First-principles data

a-InGaZnO (In:Ga:Zn = 1:1:4), metal atom (of those within 4 Å) whose 1s level changes most at interstitial H (charge +1) by r2SCAN ΔSCF (remark: not checked against measurements; a learned potential made the glass; without the cell's charged background, about 0.2 eV higher per unit of positive charge; some sites include a lasting rearrangement of the glass) -> core-level Ga 2p binding-energy shift (relative to its element's mean in the defect-free film, mean over 4 sites where that is Ga) 0.35 eV, core-level Ga 2p binding-energy shift (relative to its element's mean in the defect-free film, lowest of 4 sites where that is Ga) 0.11 eV, core-level Ga 2p binding-energy shift (relative to its element's mean in the defect-free film, highest of 4 sites where that is Ga) 0.59 eV, core-level Zn 2p binding-energy shift (relative to its element's mean in the defect-free film, mean over 14 sites where that is Zn) 0.18 eV, core-level Zn 2p binding-energy shift (relative to its element's mean in the defect-free film, lowest of 14 sites where that is Zn) -0.53 eV, core-level Zn 2p binding-energy shift (relative to its element's mean in the defect-free film, highest of 14 sites where that is Zn) 0.84 eV
a-InGaZnO (In:Ga:Zn = 5:1:6), Ga atom (with a share of the trapped electrons; neighbours O at 1.87, 1.93 and 2.10 Å; H at 1.82 Å; nearest metal In at 2.77 Å; 1.59 Å from the defect) at an O vacancy holding one H (charge -1; as H on metal; the missing O was bonded to 2 In and 1 Ga; nearest metals Ga at 1.6 Å, In at 1.7 Å, In at 2.4 Å, Zn at 3.3 Å and Zn at 3.7 Å) by HSE06 ΔSCF on r2SCAN geometries (remark: not checked against measurements; a learned potential made the glass; it may ionize in a larger cell; metals trap two of the electrons, and in HSE06 such forms are almost never as stable as charge +1; without the cell's charged background, about 0.2 eV higher per unit of positive charge) -> core-level Ga 2p binding-energy shift (relative to its element's mean in the defect-free film) -0.51 eV
ZB GaAs, Cu–N complex (CuGa–NAs), charge -2, atom: Ga with 1 N at 1.99 Å and 3 As at 2.52 Å, 2.0 Å from the defect by r2SCAN ΔSCF (remark: such values missed their lab check, which had only other elements; one k-point can split like atoms by about 0.3 eV) -> core-level Ga 2p binding-energy shift (relative to the perfect crystal) -0.31 eV, initial-state part of the Ga 2p shift (relative to the perfect crystal) -0.44 eV, final-state (screening) part of the Ga 2p shift (relative to the perfect crystal) 0.13 eV
amorphous In-Ga-Zn oxide (In:Ga:Zn = 3:2:1), Ga atom (with a share of the trapped electrons; neighbours O at 1.87, 1.90 and 2.02 Å; nearest metal Zn at 2.52 Å; 3.63 Å from the defect) at interstitial H (charge -1; as a hydroxyl; nearest metals Ga at 2.4 Å, In at 2.8 Å, Zn at 2.9 Å, Zn at 3.0 Å and Ga at 3.6 Å) by HSE06 ΔSCF on r2SCAN geometries (remark: not checked against measurements; a learned potential made the glass; it may ionize in a larger cell; metals trap two of the electrons, and in HSE06 such forms are almost never as stable as charge +1; includes a lasting rearrangement of the glass; without the cell's charged background, about 0.2 eV higher per unit of positive charge) -> core-level Ga 2p binding-energy shift (relative to its element's mean in the defect-free film) -0.98 eV
HfO2 film on the GaN(0001) substrate, Ga atom (bonded to 3 N at 1.87 to 1.88 Å; 0.0 Å from the defect's centre; 1.2 Å into the GaN from the interface at the Ga face (0001) of GaN) at a Ga dangling bond (backed by three N) (charge +1; 1.2 Å into the GaN from the interface at the Ga face (0001) of GaN) in a stack by PBEsol ΔSCF on HSE06 geometries (remark: atoms' shifts narrowly missed their lab check; one small model of the interface) -> core-level Ga 2p binding-energy shift (relative to the mean line inside the GaN without the defect) 1.23 eV, initial-state part of the Ga 2p shift (relative to the mean line inside the GaN without the defect) 1.25 eV, final-state (screening) part of the Ga 2p shift (relative to the mean line inside the GaN without the defect) -0.02 eV
a-InGaZnO4 model prepared by cooling at 3 K/ps, Ga atom (neighbours O at 1.77, 1.78 and 1.78 Å; nearest metal Ga at 3.05 Å; 2.4 Å from the defect) at an O vacancy (charge +2; the missing O was bonded to 1 In, 1 Ga and 1 Zn; nearest metals In at 2.1 Å, Ga at 2.4 Å, Zn at 2.7 Å, Ga at 3.6 Å and Ga at 3.7 Å) by r2SCAN ΔSCF (remark: not checked against measurements; a learned potential made the glass; includes a lasting rearrangement of the glass; without the cell's charged background, about 0.2 eV higher per unit of positive charge) -> core-level Ga 2p binding-energy shift (relative to its element's mean in the defect-free film) 1.56 eV
Al0.25Ga0.75N grown pseudomorphically on GaN(0001), Ga atom (bonded to 3 N at 1.94 Å; 2.0 Å from the defect's centre; 3.5 Å into the Al0.25Ga0.75N from the interface at the N face (000-1) of GaN) at an N vacancy (charge +1; 4.1 Å into the Al0.25Ga0.75N from the interface at the N face (000-1) of GaN) in a stack by PBEsol ΔSCF on HSE06 geometries (remark: atoms' shifts narrowly missed their lab check; one small model of the interface; the alloy is an ordered stand-in; includes this model's interface dipole) -> core-level Ga 2p binding-energy shift (relative to the mean line inside the GaN without the defect) 0.54 eV, initial-state part of the Ga 2p shift (relative to the mean line inside the GaN without the defect) 0.91 eV, final-state (screening) part of the Ga 2p shift (relative to the mean line inside the GaN without the defect) -0.37 eV
a-Ga2O3, Ga atom (neighbours O at 1.89, 1.91, 1.91, 1.96 and 2.05 Å; nearest metal Ga at 2.86 Å; 2.16 Å from the defect) at an O vacancy (charge +2; the missing O was bonded to 4 Ga; nearest metals Ga at 2.1 Å, Ga at 2.2 Å, Ga at 2.3 Å, Ga at 2.5 Å and Ga at 3.4 Å) by r2SCAN ΔSCF (remark: not checked against measurements; a learned potential made the glass; without the cell's charged background, about 0.2 eV higher per unit of positive charge) -> core-level Ga 2p binding-energy shift (relative to its element's mean in the defect-free film) 0.56 eV
Ga-Zn-O in the amorphous phase (Ga:Zn at. ratio 5:1), Ga atom (with a share of the trapped electrons; neighbours O at 1.88, 1.91 and 1.94 Å; nearest metal Ga at 2.76 Å; 1.49 Å from the defect) at an O vacancy with one H 2.4 Å away (charge -1; as H on metal; the missing O was bonded to 3 Ga; the metals nearest to the vacant site are Ga at 1.5 Å, Ga at 1.7 Å, Ga at 2.1 Å, Ga at 3.1 Å and Zn at 3.4 Å) by LAK ΔSCF on r2SCAN geometries (remark: not checked against measurements; a learned potential made the glass; metals trap two of the electrons; without the cell's charged background, about 0.2 eV higher per unit of positive charge) -> core-level Ga 2p binding-energy shift (relative to its element's mean in the defect-free film) -0.93 eV
amorphous In-Ga-Zn oxide (In:Ga:Zn = 2:3:1), Ga atom (neighbours O at 1.90, 1.91, 1.92, 1.98, 2.18 and 2.28 Å; nearest metal In at 2.93 Å; 2.86 Å from the defect) at interstitial H (charge +1; as a hydroxyl; nearest metals Ga at 2.4 Å, Ga at 2.5 Å, In at 2.7 Å, Ga at 2.9 Å and Ga at 3.0 Å) by LAK ΔSCF on r2SCAN geometries (remark: not checked against measurements; a learned potential made the glass; without the cell's charged background, about 0.2 eV higher per unit of positive charge) -> core-level Ga 2p binding-energy shift (relative to its element's mean in the defect-free film) 0.30 eV
a-InGaZnO (In:Ga:Zn = 4:1:1), Ga atom (with a share of the trapped electrons; neighbours O at 1.86, 1.91 and 1.92 Å; nearest metal Zn at 2.41 Å; 1.97 Å from the defect) at an O vacancy (charge 0; the missing O was bonded to 2 In, 1 Ga and 1 Zn; nearest metals Zn at 1.7 Å, Ga at 2.0 Å, In at 2.4 Å, In at 2.6 Å and Ga at 3.2 Å) by HSE06 ΔSCF on r2SCAN geometries (remark: not checked against measurements; a learned potential made the glass) -> core-level Ga 2p binding-energy shift (relative to its element's mean in the defect-free film) -0.94 eV
a-InGaZnO (In:Ga:Zn = 1:4:1), Ga atom (with a share of the trapped electrons; neighbours O at 1.88, 1.89 and 1.93 Å; nearest metal Ga at 2.60 Å; 1.42 Å from the defect) at an O vacancy (charge 0; the missing O was bonded to 3 Ga; nearest metals Ga at 1.4 Å, Ga at 1.7 Å, Ga at 2.4 Å, Ga at 3.5 Å and In at 3.6 Å) by r2SCAN ΔSCF (remark: not checked against measurements; a learned potential made the glass) -> core-level Ga 2p binding-energy shift (relative to its element's mean in the defect-free film) -0.49 eV
a-InGaZnO (In:Ga:Zn = 2:1:1), Ga atom (with a share of the trapped electrons; neighbours O at 1.85, 1.85 and 1.99 Å; nearest metal Ga at 2.41 Å; 1.76 Å from the defect) at an O vacancy with one H 2.2 Å away (charge -1; as H on metal; the missing O was bonded to 1 In and 2 Ga; the metals nearest to the vacant site are Ga at 1.0 Å, Ga at 1.8 Å, In at 2.7 Å, In at 3.0 Å and Zn at 3.4 Å) by HSE06 ΔSCF on r2SCAN geometries (remark: not checked against measurements; a learned potential made the glass; metals trap two of the electrons, and in HSE06 such forms are almost never as stable as charge +1; without the cell's charged background, about 0.2 eV higher per unit of positive charge) -> core-level Ga 2p binding-energy shift (relative to its element's mean in the defect-free film) -0.59 eV
In-Ga-O in the amorphous phase (In:Ga at. ratio 2:1), Ga atom (neighbours O at 1.84, 1.88 and 1.92 Å; H at 1.53 Å; nearest metal In at 3.15 Å; 1.53 Å from the defect) at an O vacancy holding two H (charge 0; as two H on metals; the missing O was bonded to 1 In and 2 Ga; nearest metals Ga at 2.0 Å, Ga at 2.1 Å, In at 2.4 Å, In at 2.9 Å and Ga at 3.6 Å) by LAK ΔSCF on r2SCAN geometries (remark: not checked against measurements; a learned potential made the glass) -> core-level Ga 2p binding-energy shift (relative to its element's mean in the defect-free film) -0.06 eV
amorphous In-Ga oxide (In:Ga = 1:5), Ga atom (with a share of the trapped electrons; neighbours O at 1.85, 1.91 and 1.98 Å; nearest metal Ga at 2.44 Å; 4.99 Å from the defect) at interstitial H (charge -1; as a hydroxyl; nearest metals Ga at 2.6 Å, Ga at 2.6 Å, Ga at 2.7 Å, Ga at 2.8 Å and Ga at 3.0 Å) by r2SCAN ΔSCF (remark: not checked against measurements; a learned potential made the glass; metals trap two of the electrons, and in HSE06 such forms are almost never as stable as charge +1; includes a lasting rearrangement of the glass; without the cell's charged background, about 0.2 eV higher per unit of positive charge) -> core-level Ga 2p binding-energy shift (relative to its element's mean in the defect-free film) -0.08 eV
a-HfO2/a-InGaZnO4 stack, Ga atom (bonded to 4 O at 1.82 to 1.91 Å; 3.2 Å from the defect's centre; 4.0 Å into the amorphous InGaZnO4 from the interface) at an O vacancy (charge 0; 2.4 Å into the amorphous InGaZnO4 from the interface) in a stack by r2SCAN ΔSCF on HSE06 geometries (remark: atoms' shifts narrowly missed their lab check; one small model of the interface; includes a wider rearrangement of the stack; atoms move off their sites) -> core-level Ga 2p binding-energy shift (relative to the same atom without the defect) 0.19 eV
a-Al2O3/a-In3GaZn2O8 stack, Ga atom (bonded to 4 O at 1.78 to 1.92 Å; 2.6 Å from the defect's centre; 0.9 Å into the amorphous In3GaZn2O8 from the interface) at an O vacancy with added H (charge +3; 0.9 Å into the amorphous In3GaZn2O8 from the interface) in a stack by PBEsol ΔSCF on HSE06 geometries (remark: atoms' shifts narrowly missed their lab check; one small model of the interface; includes a wider rearrangement of the stack; atoms move off their sites; the passivant doesn't stay bonded at the defect) -> core-level Ga 2p binding-energy shift (relative to the mean line inside the amorphous In3GaZn2O8 without the defect) 0.44 eV, initial-state part of the Ga 2p shift (relative to the mean line inside the amorphous In3GaZn2O8 without the defect) 0.37 eV, final-state (screening) part of the Ga 2p shift (relative to the mean line inside the amorphous In3GaZn2O8 without the defect) 0.07 eV
amorphous In-Ga-Zn oxide (In:Ga:Zn = 1:3:2), Ga atom (with a share of the trapped electrons; neighbours O at 1.87, 2.02 and 2.03 Å; nearest metal Zn at 2.43 Å; 2.48 Å from the defect) at interstitial H (charge -1; as a hydroxyl; nearest metals Ga at 2.5 Å, Zn at 2.5 Å, Zn at 2.6 Å, Ga at 2.7 Å and In at 2.9 Å) by r2SCAN ΔSCF (remark: not checked against measurements; a learned potential made the glass; metals trap two of the electrons, and in HSE06 such forms are almost never as stable as charge +1; includes a lasting rearrangement of the glass; without the cell's charged background, about 0.2 eV higher per unit of positive charge) -> core-level Ga 2p binding-energy shift (relative to its element's mean in the defect-free film) -0.60 eV
Ga-Zn-O in the amorphous phase (Ga:Zn at. ratio 2:1), Ga atom (with a share of the trapped electrons; neighbours O at 1.88 and 2.14 Å; H at 1.61 Å; nearest metal Zn at 2.46 Å; 1.19 Å from the defect) at an O vacancy with one H 2.2 Å away (charge -1; as H on metal; the missing O was bonded to 2 Ga and 1 Zn; the metals nearest to the vacant site are Ga at 1.2 Å, Zn at 1.9 Å, Ga at 2.4 Å, Ga at 2.7 Å and Zn at 3.1 Å) by HSE06 ΔSCF on r2SCAN geometries (remark: not checked against measurements; a learned potential made the glass; metals trap two of the electrons; without the cell's charged background, about 0.2 eV higher per unit of positive charge) -> core-level Ga 2p binding-energy shift (relative to its element's mean in the defect-free film) -0.63 eV
a-InGaZnO (In:Ga:Zn = 1:3:6), Ga atom (neighbours O at 1.82, 1.83 and 1.88 Å; H at 1.61 Å; nearest metal Zn at 2.91 Å; 1.61 Å from the defect) at an O vacancy holding two H (charge 0; as two H on metals; the missing O was bonded to 1 Ga and 3 Zn; nearest metals Ga at 1.6 Å, Zn at 2.1 Å, Zn at 2.2 Å, Zn at 2.7 Å and Zn at 3.4 Å) by r2SCAN ΔSCF (remark: not checked against measurements; a learned potential made the glass) -> core-level Ga 2p binding-energy shift (relative to its element's mean in the defect-free film) 0.09 eV
diamond-cubic Ge, Ga–Sb complex (GaGe–SbGe), at the measured lattice, charge 0, atom: Ga with 3 Ge at 2.41 Å and 1 Sb at 2.61 Å, part of the defect by PBEsol ΔSCF on r2SCAN geometries (remark: such values missed their lab check, which had only other elements; one k-point can split like atoms by about 0.3 eV) -> core-level Ga 2p binding-energy shift (relative to Ga on Ge's site at charge -1) 0.40 eV
4H-SiC, Ga–O complex (GaSi–OC), 4H polytype, charge +1, on the Si site with 4 C at 1.89 to 1.90 Å and the C site with 4 Si at 1.88 to 1.90 Å, atom: Ga with 3 C at 1.94 Å and 1 O at 2.30 Å, part of the defect by HSE06 ΔSCF on r2SCAN geometries (remark: such values missed their lab check, which had only other elements) -> core-level Ga 2p binding-energy shift (relative to Ga on Si's site at charge -1) 1.75 eV
amorphous Ga-Zn oxide (Ga:Zn = 1:5), Ga atom (neighbours O at 1.84, 1.84 and 1.85 Å; H at 1.67 Å; nearest metal Zn at 3.04 Å; 1.67 Å from the defect) at an O vacancy holding one H (charge +1; as H on metal; the missing O was bonded to 1 Ga and 2 Zn; nearest metals Ga at 1.7 Å, Zn at 1.9 Å, Zn at 2.1 Å, Ga at 3.2 Å and Zn at 3.2 Å) by LAK ΔSCF on r2SCAN geometries (remark: not checked against measurements; a learned potential made the glass; without the cell's charged background, about 0.2 eV higher per unit of positive charge) -> core-level Ga 2p binding-energy shift (relative to its element's mean in the defect-free film) 0.51 eV
a-Al2O3/a-InGa3Zn2O8 stack, Ga atom (bonded to 3 O at 2.00 to 2.21 Å; 1.8 Å from the defect's centre; 0.9 Å into the amorphous Al2O3 from the interface) at an O vacancy (charge 0; 1.9 Å into the amorphous Al2O3 from the interface) in a stack by PBEsol ΔSCF on HSE06 geometries (remark: atoms' shifts narrowly missed their lab check; one small model of the interface) -> core-level Ga 2p binding-energy shift (relative to the same atom without the defect) -0.76 eV, initial-state part of the Ga 2p shift (relative to the same atom without the defect) -0.15 eV, final-state (screening) part of the Ga 2p shift (relative to the same atom without the defect) -0.61 eV